* Ca₂SiS₄ (#11), on the lattice of Sr2SiS4: PBEsol (remark: doubtful) hole effective mass (harmonic mean over directions) 0.805 mₑ
* YSc2InN4 (Cm): PBEsol hole effective mass (harmonic mean over directions) 0.616 mₑ, isotropic shear modulus μ (Hill approximation) 117.0 GPa, modulus of elasticity (Hill average) 290.5 GPa, Hill-averaged Poisson ratio 0.241, speed of sound (longitudinal, polycrystalline) 7.638 km/s
* MgCu₂TiSe₄ (#82), on the lattice of MgCu2TiS4: r²SCAN (remark: doubtful) hole effective mass (harmonic mean over directions) 1.436 mₑ
* Sb₄S₃Se₃, two-dimensional (2D) nanosheet, +4% biaxial strain in its plane: SCAN hole effective mass (harmonic mean over directions) 0.467 mₑ
* CsTlCu2F4 (I222): r²SCAN hole effective mass (harmonic mean over directions) 2.074 mₑ
* YClAt2 (R3m), on the lattice of LaClAt2: TASK hole effective mass (harmonic mean over directions) 0.756 mₑ
* CdPb₃SSe₃ (#44), Imm2 order with 50% unlike pairs: MS2 hole effective mass (harmonic mean over directions) 0.138 mₑ
* Cd₅Se₄Te (#160): r²SCAN hole effective mass (harmonic mean over directions) 0.275 mₑ
* Fr₈ZrSnTe₈ (#38): r²SCAN hole effective mass (harmonic mean over directions) 1.516 mₑ
* skippenite (Bi₂Se₂Te), +1.2% uniaxial strain along [0001]: rev-vdW-DF2 hole effective mass (harmonic mean over directions) 0.201 mₑ, median optical transition energy 1.990 eV, strain energy 0.377 meV per atom, applied uniaxial stress (σ > 0 for tension) 0.344 GPa
* ZnMn₂TiO₆ (#146), +1.5% biaxial strain in the (0001) plane: r²SCAN (remark: doubtful) hole effective mass (harmonic mean over directions) 3.414 mₑ
* Fr₂TeCl₆ (#225), +2.4% biaxial strain in the (110) plane, other dimensions held: PBEsol (remark: doubtful) hole effective mass (harmonic mean over directions) 2.436 mₑ